DFT results

- HI (P213): r2SCAN+rVV10 net spin moment 0.00 μB per atom
- C<sub>4</sub>CaN<sub>4</sub>S<sub>4</sub>Zn (No. 2): r²SCAN net spin moment 0.00 μB per atom